## Cs2NbIBr5 (I4mm)
r2SCAN+rVV10 shifted to the HSE06 gap results
theoretical offset of the absorption onset above the band gap: 0.38 eV
direct absorption onset at α = 10 μm⁻¹: 1.63 eV
direct optical absorption coefficient α at λ = 589 nm: 0.00 per μm
photovoltaic efficiency limit of a 0.5 μm film from direct optical transitions: 11.0 %

## CsEu(SO4)2 (P-3, #147)
r2SCAN shifted to the HSE06 gap results
direct absorption onset at α = 1 μm⁻¹: 3.02 eV
theoretical offset of the absorption onset above the band gap: 0.01 eV
direct absorption onset at α = 10 μm⁻¹: 3.15 eV
direct optical absorption coefficient α at λ = 589 nm: 0.00 per μm
photovoltaic efficiency limit of a 0.5 μm film from direct optical transitions: 4.3 %

## ZnMnSnO4 (P4_122, #91)
r2SCAN+U results
Mn quadrupolar coupling constant C_Q (absolute value): 10.2 MHz
frequency of the uppermost Mn NQR line: 2.84 MHz
zz component of the Sn electric-field-gradient tensor in its principal axis system: 2.74 ×10²¹ V/m²
EFG asymmetry parameter η at the Sn site: 0.02

## Ba2CaO2I2 (I4/mmm, #139)
r2SCAN+rVV10 shifted to the HSE06 gap results
direct absorption onset at α = 1 μm⁻¹: 5.05 eV
theoretical offset of the absorption onset above the band gap: 0.65 eV
direct absorption onset at α = 10 μm⁻¹: 5.74 eV
direct optical absorption coefficient α at λ = 589 nm: 0.00 per μm
photovoltaic efficiency limit of a 0.5 μm film from direct optical transitions: 0.0 %

## Ag3BiSe3 (R-3, #148)
r2SCAN+rVV10 shifted to the HSE06 gap results
theoretical offset of the absorption onset above the band gap: 0.15 eV
direct absorption onset at α = 10 μm⁻¹: 1.78 eV
direct optical absorption coefficient α at λ = 589 nm: 42 per μm
photovoltaic efficiency limit of a 0.5 μm film from direct optical transitions: 27.0 %

## YMg4Ni2 (P4_2/mnm, #136)
DFT (r2SCAN) results
d_NN(Mg–Ni): 2.63 angstrom
d_NN(Y–Ni): 2.82 angstrom

## NaCoNp2O8 (Cmmm, #65)
DFT (r2SCAN) results
saturation magnetic polarisation J_s: 0.46 T

## ZrTaV2Ge2 (P4mm, #99)
DFT (r2SCAN) results
Fermi-level DOS projected onto Zr 4d orbitals (per eV per Zr atom): 0.50
Fermi-level DOS projected onto Ta 5d orbitals (per eV per Ta atom): 0.63
Fermi-level DOS projected onto V 3d orbitals (per eV per V atom): 0.56
Fermi-level DOS projected onto Ge 4s orbitals (per eV per Ge atom): 0.003
Fermi-level DOS projected onto Ge 4p orbitals (per eV per Ge atom): 0.067

## Bi2Cu2O2TeS (P4mm, #99)
hybrid DFT (HSE06) results
theoretical min. direct gap: 0.90 eV
theoretical band gap in the presence of spin-orbit coupling: 0.28 eV
theoretical minimum vertical band gap in the presence of SOC: 0.41 eV

## Ti5Ta5Nb2 (P-1, #2)
DFT (r2SCAN) results
G: 42.9 GPa
modulus of elasticity: 118 GPa
negative ratio of transverse to axial strain: 0.37
crystallographic density D_x: 10.4 g/cm^3
bulk modulus −V(∂P/∂V): 153 GPa
universal anisotropy index A^U: 0.40

## Bi2Ge2Se5 (P-3m1, #164)
GW (G0W0@r2SCAN) results
theoretical min. direct gap: 0.83 eV
quasiparticle weight at the valence band maximum: 0.76
Z factor at the conduction band edge: 0.78
theoretical band gap in the presence of spin-orbit coupling: 0.45 eV
theoretical minimum vertical band gap in the presence of SOC: 0.45 eV

## Ag3PoF7 (Cm, #8)
r2SCAN with spin–orbit coupling results
SOC-induced valence-band spin splitting: 53 meV
spin splitting Δ_CB: 40 meV
linear spin-splitting coefficient of the conduction band: 0.32 eV Å

## Ba3MgSn3 (C2/m, #12)
DFT (r2SCAN) results
formation enthalpy: -0.75 eV/atom

## Pb2CdO2IBr (Cm, #8)
hybrid DFT (HSE06) results
theoretical electronic band gap: 2.98 eV

## LiFe6Ge4 (R-3m, #166)
DFT (r2SCAN) results
volume dependence of the magnetic moment, ∂ln m/∂ln V: 0.85
bulk modulus −V(∂P/∂V): 124 GPa

## Ti4Ru7Ge6 (Im-3m)
DFT (r2SCAN) results
L* value: 80
a* (CIELAB colour): 1
yellowness (b*): 1
CIE 1976 a,b chroma: 1